DFT results

According to LAK on r²SCAN geometries, a Ga atom (bonded to 4 O; 2.37 Å from the defect) at interstitial H (charge -1; as a hydroxyl; nearest metals Ga at 2.4 Å, Zn at 2.4 Å, Ga at 2.7 Å, Ga at 2.9 Å and Ga at 2.9 Å) in amorphous Ga-Zn oxide (Ga:Zn = 2:1) (remark: such values missed their lab check; a learned potential made the glass; metals trap two of the electrons, and in HSE06 such forms are almost never as stable as charge +1; includes a lasting rearrangement of the glass) has a gallium-71 quadrupolar coupling C_Q of 16.8 MHz. According to LAK on r²SCAN geometries, a Ga atom (bonded to 4 O; 3.35 Å from the defect) at an O vacancy holding two H (charge 0; as two H on metals; the missing O was bonded to 3 In and 1 Zn; nearest metals In at 1.8 Å, Zn at 2.0 Å, In at 2.2 Å, In at 2.6 Å and Ga at 3.5 Å) in InGaZnO₄ (amorphous) (remark: such values missed their lab check; a learned potential made the glass; includes a lasting rearrangement of the glass; the sign means little, as η is near 1) has a gallium-71 quadrupolar coupling C_Q of -9.7 MHz. According to LAK on r²SCAN geometries, a Ga atom (bonded to 5 O; to 4 O without the defect; 2.54 Å from the defect) at interstitial H (charge +1; as a hydroxyl; nearest metals Ga at 2.5 Å, Zn at 2.7 Å, In at 2.8 Å, Ga at 3.4 Å and Ga at 3.4 Å) in amorphous In-Ga-Zn-O (In:Ga:Zn = 1:3:2) (remark: such values missed their lab check; a learned potential made the glass) has a gallium-71 quadrupolar coupling C_Q of -5.4 MHz. According to HSE06 on r²SCAN geometries, a Ga atom (bonded to 5 O at 1.90 to 2.02 Å) in amorphous In-Ga-Zn-O (In:Ga:Zn = 2:1:1) (defect-free quenched configuration #4) (remark: such values missed their lab check; a learned potential made the glass) has a gallium-71 quadrupolar coupling C_Q of 11.7 MHz. At the DFT-r2SCAN level, a Ga atom (bonded to 4 O; 3.19 Å from the defect) at an O vacancy (charge 0; the missing O was bonded to 3 Ga; nearest metals Ga at 1.4 Å, Ga at 1.5 Å, Ga at 2.3 Å, Ga at 3.2 Å and Ga at 3.6 Å) in amorphous Ga2O3 (remark: such values missed their lab check; a learned potential made the glass) shows a gallium-71 quadrupolar coupling C_Q of -10.0 MHz and an asymmetry parameter of the nuclear quadrupole interaction of 0.68. At the HSE06 on r²SCAN geometries level, a Ga atom (bonded to 5 O; 3.04 Å from the defect) at interstitial H (charge -1; as a hydroxyl; nearest metals Zn at 2.5 Å, Zn at 2.5 Å, Zn at 2.6 Å, Zn at 2.8 Å and Zn at 3.0 Å) in amorphous In-Ga-Zn-O (In:Ga:Zn = 1:3:6) (remark: such values missed their lab check; a learned potential made the glass; it may ionize in a larger cell; metals trap two of the electrons, and in HSE06 such forms are almost never as stable as charge +1; the sign means little, as η is near 1) shows a gallium-71 quadrupolar coupling C_Q of -11.6 MHz. At the DFT-r2SCAN level, a Ga atom (bonded to 4 O; 2.39 Å from the defect) at interstitial H (charge -1; as a hydroxyl; nearest metals Ga at 2.4 Å, Zn at 2.5 Å, Zn at 2.5 Å, Ga at 2.8 Å and In at 3.0 Å) in amorphous In-Ga-Zn-O (In:Ga:Zn = 1:4:1) (remark: such values missed their lab check; a learned potential made the glass; it may ionize in a larger cell; metals trap two of the electrons, and in HSE06 such forms are almost never as stable as charge +1) shows a gallium-71 quadrupolar coupling C_Q of 12.0 MHz and an asymmetry parameter of the nuclear quadrupole interaction of 0.40. At the LAK on r²SCAN geometries level, a Ga atom (bonded to 4 O; 3.08 Å from the defect) at interstitial H (charge -1; as H on metal; nearest metals Ga at 1.5 Å, Ga at 2.2 Å, Ga at 2.8 Å, Ga at 3.1 Å and Ga at 3.7 Å) in amorphous In-Ga mixed oxide with a molar In-to-Ga ratio of 1:2 (remark: such values missed their lab check; a learned potential made the glass; usually not the lowest form at this charge; includes a lasting rearrangement of the glass) shows a gallium-71 quadrupolar coupling C_Q of -19.7 MHz. At the LAK on r²SCAN geometries level, a Ga atom (bonded to 5 O; 3.05 Å from the defect) at an O vacancy holding two H (charge +2; as one H on metal and a hydroxyl; the missing O was bonded to 1 In and 3 Ga; nearest metals Ga at 1.9 Å, Ga at 2.2 Å, Ga at 2.3 Å, In at 2.5 Å and Ga at 3.6 Å) in amorphous In-Ga oxide (In:Ga = 1:5) (remark: such values missed their lab check; a learned potential made the glass; the sign means little, as η is near 1) shows a gallium-71 quadrupolar coupling C_Q of 16.7 MHz. At the DFT-r2SCAN level, a Ga atom (bonded to 4 O at 1.82 to 1.90 Å) in amorphous In-Ga-Zn-O (In:Ga:Zn = 3:1:2) (defect-free quenched configuration #2) (remark: such values missed their lab check; a learned potential made the glass) shows a gallium-71 quadrupolar coupling C_Q of 10.1 MHz and an asymmetry parameter of the nuclear quadrupole interaction of 0.70. According to DFT-r2SCAN, a Ga atom (bonded to 4 O; 2.54 Å from the defect) at interstitial H (charge +1; as a hydroxyl; nearest metals Ga at 2.5 Å, Ga at 2.5 Å, In at 2.6 Å, Ga at 2.7 Å and In at 3.1 Å) in amorphous In-Ga-Zn oxide (In:Ga:Zn = 2:2:1) (remark: such values missed their lab check; a learned potential made the glass) has a gallium-71 quadrupolar coupling C_Q of -11.7 MHz and an asymmetry parameter of the nuclear quadrupole interaction of 0.38. At the DFT-r2SCAN level, a Ga atom (bonded to 5 O; to 4 O without the defect; 3.95 Å from the defect) at interstitial H (charge -1; as a hydroxyl; nearest metals Ga at 2.3 Å, In at 2.4 Å, Ga at 2.6 Å, Zn at 2.6 Å and In at 2.6 Å) in amorphous In-Ga-Zn oxide (In:Ga:Zn = 1:2:1) (remark: such values missed their lab check; a learned potential made the glass; metals trap two of the electrons, and in HSE06 such forms are almost never as stable as charge +1; includes a lasting rearrangement of the glass) shows a gallium-71 quadrupolar coupling C_Q of -20.2 MHz and an asymmetry parameter of the nuclear quadrupole interaction of 0.37. At the HSE06 on r²SCAN geometries level, a Ga atom (bonded to 6 O; 3.79 Å from the defect) at an O vacancy holding one H (charge -1; as H on metal; the missing O was bonded to 2 In and 1 Ga; nearest metals Ga at 1.8 Å, In at 2.2 Å, In at 2.2 Å, Ga at 3.4 Å and In at 3.5 Å) in amorphous In-Ga-Zn-O (In:Ga:Zn = 2:3:1) (remark: such values missed their lab check; a learned potential made the glass; it may ionize in a larger cell; metals trap two of the electrons, and in HSE06 such forms are almost never as stable as charge +1; includes a lasting rearrangement of the glass) shows a gallium-71 quadrupolar coupling C_Q of 9.3 MHz. According to DFT-r2SCAN, a Ga atom (bonded to 4 O; 3.53 Å from the defect) at an O vacancy holding one H (charge -1; as H on metal; the missing O was bonded to 1 In and 3 Zn; nearest metals Ga at 1.5 Å, In at 1.8 Å, Zn at 2.5 Å, Zn at 2.6 Å and Zn at 3.3 Å) in amorphous In-Ga-Zn oxide (In:Ga:Zn = 1:1:4) (remark: such values missed their lab check; a learned potential made the glass; metals trap two of the electrons, and in HSE06 such forms are almost never as stable as charge +1) has a gallium-71 quadrupolar coupling C_Q of -13.0 MHz and an asymmetry parameter of the nuclear quadrupole interaction of 0.43. At the LAK on r²SCAN geometries level, a Ga atom (bonded to 4 O at 1.81 to 1.86 Å) (the lower in coupling of 2 such) in amorphous In-Ga mixed oxide with a molar In-to-Ga ratio of 1:1 (defect-free quenched configuration #2) (remark: such values missed their lab check; a learned potential made the glass) shows a gallium-71 quadrupolar coupling C_Q of -13.3 MHz. At the HSE06 on r²SCAN geometries level, a Ga atom (neighbours O at 1.87, 1.91, 1.93 and 2.31 Å; H at 1.56 Å; nearest metal Ga at 2.97 Å; 1.56 Å from the defect) at interstitial H (charge -1; as H on metal; nearest metals Ga at 1.6 Å, In at 2.5 Å, In at 2.7 Å, Ga at 3.2 Å and Ga at 3.3 Å) in amorphous In-Ga-Zn-O (In:Ga:Zn = 3:2:1) (remark: such values missed their lab check; a learned potential made the glass; usually not the lowest form at this charge; includes a lasting rearrangement of the glass) shows a gallium-71 quadrupolar coupling C_Q of -21.1 MHz and an asymmetry parameter of the nuclear quadrupole interaction of 0.83. At the HSE06 on r²SCAN geometries level, a Ga atom (bonded to 5 O at 1.88 to 2.01 Å) in amorphous In-Ga-Zn-O (In:Ga:Zn = 3:1:1) (defect-free quenched configuration #2) (remark: such values missed their lab check; a learned potential made the glass) shows a gallium-71 quadrupolar coupling C_Q of 7.3 MHz.